Crystal  Space group  System  Method  Remark  Result
the C40 TaSi2(0001) / 7 atomic planes of N-terminated rock-salt TiN(111) / C40 TaSi2(0001) junction  -  listed from the bottom up, matched at 3:7:3 surface cells, strained by up to 3%, each crystal's close-packed rows turned from the last one's by 17° then 17°  RPBE  the same calculation in r2SCAN missed its lab check; an idealized interface  adhesion work between TiN and the top TaSi₂ 2.13 J/m2
H-covered Si(110) surface, apart from the reacting sites  -  reaction SiH4(g) → SiH3* + H* (dissociative adsorption) at two bonded surface atoms (bare Ge and bare Ge), A = 1.25 nm² per surface cell  transition-state theory on HSE06-D3(BJ)//r2SCAN+rVV10 with a ωB97M-V cluster correction  r2SCAN+rVV10 missed its lab check on barriers  log10 of the reaction rate per free site in s⁻¹ from the gas at 1 Torr and 400 °C -1.2; log10 of the reaction rate per free site in s⁻¹ from the gas at 1 Torr and 600 °C -0.3; log10 of the reaction rate per free site in s⁻¹ from the gas at 1 Torr and 800 °C 0.4; log10 of the reaction rate per free site in s⁻¹ from the gas at 1 Torr and 1000 °C 0.9; log10(k/s⁻¹) from the adsorbed state at 400 °C 5.4; log10(k/s⁻¹) from the adsorbed state at 600 °C 6.8
aluminum nitride  #186  PKA on the Al sublattice, hexagonal wurtzite lattice, struck atom bound to 4 nitrogen atoms, cell of 192 atoms at 0 K, knocked in the [0.91 -0.22 -0.69 -1] direction, 48° from heading straight for a bonded atom, initial line of flight missing the nitrogen atom 4.3 Å ahead by 0.9 Å  r2SCAN molecular dynamics  -  maximum PKA displacement at a recoil energy of 35.7 eV 3.42 Å; maximum PKA displacement at a recoil energy of 39.1 eV 3.72 Å; maximum PKA displacement at a recoil energy of 42.8 eV 4.70 Å
gaseous Si(SiH3)F3⁻  -  doublet, anion of: trifluoro(silyl)silane  ωB97X-D3(BJ)  the ion is at best metastable  lowest Hirshfeld spin population among the fluorine atoms 0.02; highest Hirshfeld atomic spin density on any F atom 0.07
CHCO* → CH* + CO* on Ir(211)  -  -  harmonic transition-state theory on r2SCAN+rVV10//rev-vdW-DF2  the same calculation in rev-vdW-DF2 missed its lab check on barriers  decadic logarithm of the forward rate coefficient in s⁻¹ at 200 °C 7.9; decadic logarithm of the forward rate coefficient in s⁻¹ at 300 °C 9.0; decadic logarithm of the forward rate coefficient in s⁻¹ at 400 °C 9.8; log10 of the reverse reaction rate per site in s⁻¹ at unit coverages and 300 °C -2.5
Hf substituting for one Nb atom in the first layer of the Nb(110) surface  -  -  rev-vdW-DF2  this method missed its lab check on pure metals  substitutional formation energy E_form (Hf supplied by solid hafnium, Nb removed to solid niobium) -0.19 eV; impurity segregation energy, E(this site) − E(same site type 4.6 Å deep) -0.41 eV
Ge dangling bond back-bonded to three O atoms near the GeO₂/Ge(001) interface  -  3.6 Å into the a-GeO₂ from interface 2  DFT-HSE06  one site in one model; this method missed its lab check  thermodynamic transition level ε(0/-1) relative to the Ge valence band maximum 0.61 eV; (0/-1) charge transition level below the CBM of Ge 0.06 eV; trap energy ET − EV for the 0/-1 transition, with respect to the a-GeO₂ valence band 3.89 eV; E_CBM(a-GeO₂) − ε(0/-1) 1.30 eV
substitutional silicon on the carbon site in the vicinity of the polar-face 4H-SiC/SiO₂ interface  -  in 4H-SiC at a depth of 6.4 Å from its Si-face (0001) interface with SiO₂ (no. 1), 4 Si in the site's first shell  DFT-r2SCAN  one site in one model; the same calculation in HSE06 missed its lab check  disproportionation energy U_eff for 2 D^q → D^(q+1) + D^(q−1), q = +1 0.40 eV
amorphous form of InGaZnO₄  -  Zn atom (bonded to 4 O; 2.33 Å from the defect) at interstitial H (charge -1; as a hydroxyl; nearest metals Ga at 2.2 Å, Zn at 2.3 Å, Ga at 2.7 Å, Ga at 2.7 Å and In at 3.0 Å)  DFT-r2SCAN  not checked against measurements; a learned potential made the glass; metals trap two of the electrons, and in HSE06 such forms are almost never as stable as charge +1; without the cell's charged background, about 0.2 eV higher per unit of positive charge; with the core hole its sign may differ  initial-state contribution to the Zn 1s binding energy shift from the average over Zn atoms in the defect-free film -0.02 eV; Zn 1s binding energy shift in the initial-state approximation, relative to the same atom without the defect 0.03 eV
bcc Mo(110) / about 7 Å of melt-quenched MoO2 / fcc Rh(111) junction  -  the lowest in energy of 3 small samples, listed from the bottom up, matched at 14:15 surface cells, strained by up to 1.7%, each crystal's close-packed rows turned from the last one's by 11°  RPBE  the same calculation in r2SCAN missed its lab check; a learned potential made the glass  W_sep,rigid at the weakest cut 0.94 J/m2; work of separation after relaxation at the weakest rigid cleavage plane 0.15 J/m2; rigid work of separation between the lower Mo and the MoO₂ 8.22 J/m2; rigid W_sep of the interface between MoO₂ and upper Rh 5.00 J/m2
amorphous In2O3  -  In atom (neighbours O at 2.05, 2.11, 2.16 and 2.28 Å; H at 1.88 Å; nearest metal In at 3.10 Å; 1.88 Å from the defect) at an O vacancy holding one H (charge +1; as H on metal; the missing O was bonded to 4 In; nearest metals In at 2.2 Å, In at 2.2 Å, In at 2.4 Å, In at 2.6 Å and In at 3.6 Å)  HSE06 ΔSCF on r2SCAN geometries  not checked against measurements; a learned potential made the glass; includes a lasting rearrangement of the glass; without the cell's charged background, about 0.2 eV higher per unit of positive charge  ΔBE(In 3d) relative to the In mean in the defect-free film 0.01 eV
NiCl₂ in its bulk form  R-3m  etch reaction NiCl2(s) + CO(g) → NiCl2(CO)(g)  r2SCAN+rVV10  another spin state is close in energy  energy of the overall reaction per atom removed 1.73 eV